First-principles data

harmonic transition-state theory on rev-vdW-DF2 predicts that the reaction CH3CH2OH* → CH2CH2OH* + H* on Ru(0001) precovered with 1.3 hfac per nm² (1.59 nm² cell, hfac: hexafluoroacetylacetonate) (remark: this method missed its lab check on clean surfaces' barriers; any barrier to entering the layer is left out) has a log10(reaction probability per collision from the gas) at 300 °C, site blocking by the layer ignored of 0.0. harmonic transition-state theory on RPBE//rev-vdW-DF2 predicts that Si₂Cl₆(ads) → 2 SiCl₃(ads) on NiSi₂(111) (Si-terminated) with a preadsorbed Cl coverage of 7.8 nm⁻² (1.15 nm² cell) (remark: only an estimate, as no saddle converged; may be too fast, as any rise to the separated fragments isn't counted) has a log10(reaction probability per collision from the gas) at 300 °C, site blocking by the layer ignored of -28.6. harmonic transition-state theory on r2SCAN+rVV10//rev-vdW-DF2 predicts that the reaction Ir(EtCp)(chd)* → Ir(cyclo[CH2CHCHCHCHCH])(EtCp)* + H* on Ir(111) precovered with 5.6 CO per nm² (1.61 nm² cell, chd: 1,3-cyclohexadiene) (remark: the same calculation in rev-vdW-DF2 missed its lab check on clean surfaces' barriers; any barrier to entering the layer is left out; may be too fast, as any rise to the separated fragments isn't counted) has a log10(reaction probability per collision from the gas) at 300 °C, site blocking by the layer ignored of 0.0. harmonic transition-state theory on r2SCAN+rVV10//rev-vdW-DF2 predicts that the bond-breaking step Rh(CH₂CHCH₂)(CO)₂* → Rh(CH₂CHCH)(CO)₂* + hydrogen adatom on rhodium (211) with a preadsorbed CH₂CHCH₂ density of 1.9 nm⁻² (1.07 nm² cell) (remark: the same calculation in rev-vdW-DF2 missed its lab check on clean surfaces' barriers; the slab's lower magnetic state isn't used; may be too fast, as any rise to the separated fragments isn't counted) has a log10(reaction probability per collision from the gas) at 300 °C, site blocking by the layer ignored of 0.0. harmonic transition-state theory on RPBE//rev-vdW-DF2 gives SiH₂Cl₂(ads) → SiHCl₂(ads) + H(ads) on TaSi₂(101̄2) (Si termination, Br precoverage 7.9 nm⁻²) (1.53 nm² cell) (remark: the layer has a lower arrangement that the search missed; the surface itself rearranges; the layer rearranges into a higher form than its reference, and a lower one may exist; may include a further rebuilding of the surface; the barrier may be far too high, as the top wasn't joined to the reactant; no saddle, as the path falls straight to the products) a log10(reaction probability per collision from the gas) at 300 °C, site blocking by the layer ignored of -30.2. harmonic transition-state theory on r2SCAN+rVV10//rev-vdW-DF2 gives the reaction AlH3(N(CH3)3)* → AlH3* + N(CH3)3* on Al/Sc-terminated Al3Sc(111) precovered with 2.5 Me-amd per nm² (2.03 nm² cell, Me-amd: N,N'-dimethylacetamidinate) (remark: the same calculation in rev-vdW-DF2 missed its lab check on clean surfaces' barriers; the layer rearranges into a higher form than its reference, and a lower one may exist; only an estimate, as no saddle converged; may be too fast, as any rise to the separated fragments isn't counted) a log10(reaction probability per collision from the gas) at 300 °C, site blocking by the layer ignored of 0.0. harmonic transition-state theory on RPBE//rev-vdW-DF2 predicts that the elementary step Al(C₂H₅)₂Cl* → Al(C₂H₅)Cl* + C₂H₅* on CoAl(110) with mixed Al/Co termination has a log10 of the reactive sticking coefficient at 300 °C of -2.6. harmonic transition-state theory on RPBE//rev-vdW-DF2 gives the reaction Co(acac)2* → Co(CH3C(O)CHC(CH2)O)(acac)* + H* on Si-terminated CoSi2(111) precovered with 4.0 CH3 per nm² (1.49 nm² cell, acac: acetylacetonate) (remark: the surface itself rearranges; may be too fast, as any rise to the separated fragments isn't counted) a log10(reaction probability per collision from the gas) at 300 °C, site blocking by the layer ignored of -22.6. harmonic transition-state theory on RPBE//rev-vdW-DF2 predicts that the bond-breaking step MoI₄* → MoI₃* + iodine adatom on molybdenum (110) with a preadsorbed CH₃ density of 7.1 nm⁻² (1.12 nm² cell) (remark: the layer rearranges into a higher form than its reference, and a lower one may exist; may be too fast, as any rise to the separated fragments isn't counted) has a log10(reaction probability per collision from the gas) at 300 °C, site blocking by the layer ignored of -30.3. harmonic transition-state theory on RPBE//rev-vdW-DF2 gives the reaction IrCl(CO)3* → Ir(CO)3* + Cl* on Si-terminated IrSi(011) (axes b < a < c) precovered with 3.8 N(CH3)2 per nm² (1.57 nm² cell) (remark: any barrier to entering the layer is left out; may be too fast, as any rise to the separated fragments isn't counted) a log10(reaction probability per collision from the gas) at 300 °C, site blocking by the layer ignored of -12.5. harmonic transition-state theory on RPBE//rev-vdW-DF2 gives Si₃H₈* → SiH₃SiHSiH₃* + H* over Si-terminated NbSi₂(101̄2) in the presence of 7.8 CH₃ per nm² (1.53 nm² cell) (remark: the barrier may be too high, as the path starts above the reactants' lowest state; the surface itself rearranges; the layer rearranges into a higher form than its reference, and a lower one may exist; may include a further rebuilding of the surface) a log10(reaction probability per collision from the gas) at 300 °C, site blocking by the layer ignored of -28.5. harmonic transition-state theory on rev-vdW-DF2 gives AlCl₃* → AlCl₂* + Cl* over Al-terminated Al₃Ta(110) in the presence of 8.6 CH₃ per nm² (1.4 nm² cell) (remark: this method missed its lab check on clean surfaces' barriers; the layer has a lower arrangement that the search missed; any barrier to entering the layer is left out; no saddle was found on the path; may be too fast, as any rise to the separated fragments isn't counted) a log10(reaction probability per collision from the gas) at 300 °C, site blocking by the layer ignored of -13.3. harmonic transition-state theory on RPBE//rev-vdW-DF2 gives the reaction Ti(CH3)Cl3* → TiCl3* + CH3* on Al-terminated γ-TiAl(110) precovered with 17.5 Al per nm² (1.37 nm² cell) (remark: the path may rise further; only an estimate, as no saddle converged; may be too fast, as any rise to the separated fragments isn't counted) a log10 of the reactive sticking coefficient at 300 °C of -7.1. harmonic transition-state theory on optB88-vdW//rev-vdW-DF2 predicts that the reaction Ni(tmeda)Cl2* → NiCl2* + tmeda* on Al/Ni-terminated NiAl(110) precovered with 11.0 H per nm² (1.64 nm² cell, tmeda: tetramethylethylenediamine) (remark: the same calculation in rev-vdW-DF2 missed its lab check on clean surfaces' barriers; any barrier to entering the layer is left out; only an estimate, as no saddle converged; may be too fast, as any rise to the separated fragments isn't counted) has a log10(reaction probability per collision from the gas) at 300 °C, site blocking by the layer ignored of 0.0. harmonic transition-state theory on RPBE//rev-vdW-DF2 gives Si₃H₈* dissociation into SiH₃SiHSiH₃* and H* on the Si-terminated (112) surface of tetragonal MoSi₂ with 5.6 preadsorbed I atoms per nm² (1.24 nm² cell) (remark: the barrier may be far too high, as the path may not begin at the reactant's lowest pose; the surface itself rearranges; the layer rearranges into a higher form than its reference, and a lower one may exist; the search may have missed a lower arrangement of the layer) a log10(reaction probability per collision from the gas) at 300 °C, site blocking by the layer ignored of -28.3. harmonic transition-state theory on r2SCAN+rVV10//rev-vdW-DF2 predicts that the reaction Ni(dmap)2* → Ni(dmap)* + dmap* on Ni/Si-terminated NiSi(111) precovered with 10.4 O per nm² (1.54 nm² cell, dmap: 1-dimethylamino-2-propoxide) (remark: the same calculation in rev-vdW-DF2 missed its lab check on clean surfaces' barriers; the layer has a lower arrangement that the search missed; the barrier may be far too high, as the path may not begin at the reactant's lowest pose; the surface itself rearranges; counts from the reactant's rearranged layer; the top may be too high, as its layer is in a higher form than the reactant's; may include a further rebuilding of the surface; a lower path may have been missed; any barrier to entering the layer is left out) has a log10(reaction probability per collision from the gas) at 300 °C, site blocking by the layer ignored of 0.0. harmonic transition-state theory on r2SCAN+rVV10//rev-vdW-DF2 predicts that the reaction Cu(hfac)(cod)* → Cu(CF3C(O)CC(CF3)O)(cod)* + H* on Al-terminated θ-CuAl2(001) precovered with 3.8 CH3 per nm² (1.83 nm² cell, cod: 1,5-cyclooctadiene, hfac: hexafluoroacetylacetonate) (remark: the same calculation in rev-vdW-DF2 missed its lab check on clean surfaces' barriers; the surface itself rearranges; the search may have missed a lower arrangement of the layer; may be too fast, as any rise to the separated fragments isn't counted) has a log10(reaction probability per collision from the gas) at 300 °C, site blocking by the layer ignored of 0.0. harmonic transition-state theory on rev-vdW-DF2 gives the reaction PtCl2(CO)2* → PtCl2(CO)* + CO* on Si-terminated PtSi(011) (axes b < a < c) precovered with 15.8 Si per nm² (1.58 nm² cell) (remark: this method missed its lab check on clean surfaces' barriers; the search may have missed a lower arrangement of the layer; only an estimate, as no saddle converged; may be too fast, as any rise to the separated fragments isn't counted) a log10 of the reactive sticking coefficient at 300 °C of 0.0. harmonic transition-state theory on r2SCAN+rVV10//rev-vdW-DF2 predicts that the SiH₃N(CH₃)₂* → N(CH₃)₂* + SiH₃* step on Si-terminated Mo₃Si(110) already holding 3.7 PF₃* per nm² (1.35 nm² cell) (remark: the same calculation in rev-vdW-DF2 missed its lab check on clean surfaces' barriers; may be too fast, as any rise to the separated fragments isn't counted) has a log10(reaction probability per collision from the gas) at 300 °C, site blocking by the layer ignored of -5.0. harmonic transition-state theory on r2SCAN+rVV10//rev-vdW-DF2 predicts that the reaction NiCp(NO)* → Ni(Cp)* + NO* on Ni-terminated δ-Ni2Si(100) (axes b < a < c) precovered with 3.8 Cl per nm² (1.05 nm² cell) (remark: the same calculation in rev-vdW-DF2 missed its lab check on clean surfaces' barriers; the layer rearranges into a higher form than its reference, and a lower one may exist; may be too fast, as any rise to the separated fragments isn't counted) has a log10(reaction probability per collision from the gas) at 300 °C, site blocking by the layer ignored of 0.0. harmonic transition-state theory on r2SCAN+rVV10//rev-vdW-DF2 predicts that SiH₂Cl₂* → SiHCl₂* + H* on Ru/Si-terminated CsCl-type RuSi(110) with 12.3 O/nm² preadsorbed (0.97 nm² cell) (remark: the same calculation in rev-vdW-DF2 missed its lab check on clean surfaces' barriers; the layer has a lower arrangement that the search missed; the surface itself rearranges; the search may have missed a lower arrangement of the layer; may include a further rebuilding of the surface; any barrier to entering the layer is left out; no saddle, and the path may rise further) has a log10(reaction probability per collision from the gas) at 300 °C, site blocking by the layer ignored of -2.0. harmonic transition-state theory on r2SCAN+rVV10//rev-vdW-DF2 gives the reaction SiH3CH3* → SiH2CH3* + H* on Si-terminated tetragonal WSi2(112) precovered with 18.5 W per nm² (1.24 nm² cell) (remark: the same calculation in rev-vdW-DF2 missed its lab check on clean surfaces' barriers; the barrier may be far too high, as the path may not begin at the reactant's lowest pose; the layer is metastable; the barrier may be far too high, as the top wasn't joined to the reactant; no saddle, as the path falls straight to the products) a log10 of the reactive sticking coefficient at 300 °C of 0.0.